Simulation summary

Task: estimate the r²SCAN+rVV10 result for a free-standing (001) slab of monoclinic (P21/c) Hf0.5Zr0.5O2 with 4 cation layers (Hf and Zr in alternate planes, bare) (remark: not checked against measurements).
Answer: ⟨d_bond⟩ in cation layer 1 from the higher-E_vac face 2.056 Å, ⟨d_bond⟩ in cation layer 2 from the higher-E_vac face 2.114 Å, ⟨d_bond⟩ in cation layer 3 from the higher-E_vac face 2.112 Å and ⟨d_bond⟩ in cation layer 4 from the higher-E_vac face 2.057 Å

Q: What does r²SCAN+rVV10 give for a freestanding ZrO2 membrane with (100) faces and 8 cation layers, derived from the tetragonal P42/nmc polymorph (indexed on a 3.6 × 3.6 × 5.2 Å cell, with 2 × (O replaced by 2 F) on each face per 37 Å² cell) (remark: not checked against measurements)?
A: The average bond distance in metal layer 1 counting inward from the surface (mean of top and bottom) is 2.058 Å, the average bond distance in metal layer 2 counting inward from the surface (mean of top and bottom) is 2.155 Å, the average bond distance in metal layer 3 counting inward from the surface (mean of top and bottom) is 2.166 Å and the average bond distance in metal layer 4 counting inward from the surface (mean of top and bottom) is 2.158 Å.

Task: estimate the r²SCAN+rVV10 result for a freestanding HfO2 membrane with (001) faces and 6 cation layers, derived from the tetragonal P42/nmc polymorph (indexed on a 3.6 × 3.6 × 5.2 Å cell, with 1 HF taken up on each face per 25 Å² cell) (remark: not checked against measurements; the film left that phase as it relaxed, and what it became depends on the search; sensitive to the arrangement of H).
Answer: ⟨d_bond⟩ in cation layer 1 from the higher-E_vac face 2.087 Å, ⟨d_bond⟩ in cation layer 2 from the higher-E_vac face 2.106 Å, ⟨d_bond⟩ in cation layer 3 from the higher-E_vac face 2.109 Å, ⟨d_bond⟩ in cation layer 4 from the higher-E_vac face 2.108 Å, ⟨d_bond⟩ in cation layer 5 from the higher-E_vac face 2.108 Å and ⟨d_bond⟩ in cation layer 6 from the higher-E_vac face 2.085 Å